Formula, Space group, Functional, Width of hyperbolic range [eV], Mean interband ε2 from 800 to 2500 nm
BiSnMg2, "P4/mmm, #123", r²SCAN+rVV10, 0.00, 14
Ag5CuSe4, Immm, r²SCAN, 0.48, 7.3
PtCa3Ba, "Pmn2_1, #31", r²SCAN+rVV10, 0.00, 33
RaLiPo2, "P4/nmm, #129", r²SCAN+rVV10, 1.59, 0.46
Cu2Pt5Mn, "I4/mmm, #139", r²SCAN, 0.00, 61
BiAuAg, "P4/nmm, #129", r²SCAN, 0.00, 54
Ga2YBa, "P4/mmm, #123", r²SCAN, 0.00, 17
Sn5Mg2, "Pmmn, #59", r²SCAN, 0.00, 83
NiPdTe4, P2/m, r²SCAN+rVV10, 0.00, 51
CaC12, P6/mmm, r²SCAN+rVV10, 0.33, 4.5
CuNi2Mg2, "P4/mbm, #127", r²SCAN, 0.05, 30
InMg5, "Cm, #8", r²SCAN, 0.00, 85